amorphous HfO2 film surface with an areal OH density of 6.7/nm², reaction HfCl4 → HfCl3* + Cl* at a full inhibitor layer of 1,2-ethanedithiol (bound by ethanedithiol + OH* → C2H5S2* + H2O; 3.3 per nm²), less one molecule per cell,, surface cell area 1.19 nm², p = 10 Pa by transition-state theory on ωB97M-V//r2SCAN+rVV10 (remark: not checked against measurements; from a constrained structure, not a true saddle; one patch of a glass that a learned potential made; the inhibitors move aside, over an unknown barrier; the product can fall back, so it assumes a further step that takes 1 s; the top may be a constrained point on the way into the layer; with estimated vibrations) => log10 of the net rate per site in s⁻¹ at 150 °C, ignoring competing reactions 0.1, log10 of the net rate per site in s⁻¹ at 250 °C, ignoring competing reactions 0.1, log10 of the net rate per site in s⁻¹ at 350 °C, ignoring competing reactions -0.8